Compound & Space group & Case & Functional & Result \\
\hline
Ta4CoNi & Cmme & 1 + 1 superlattice & HSE & mean density of states in a window of roughly ±0.4 eV centred on E$_{F}$ 0.615 states/eV per atom \\
AlB2-type VB2 & P6/mmm & - & HSE & mean density of states in a window of roughly ±0.4 eV centred on E$_{F}$ 0.287 states/eV per atom \\
CCuInTbY & Pmmm & 3 + 3 superlattice & GGA-PBEsol & mean density of states in a window of roughly ±0.4 eV centred on E$_{F}$ 1.812 states/eV per atom; spin polarization around the Fermi energy -61.40 %; maximum site-projected spin moment 5.900 μ_B \\
BaGe$_{2}$PtSn & I4mm & - & HISS & mean density of states in a window of roughly ±0.4 eV centred on E$_{F}$ 0.293 states/eV per atom \\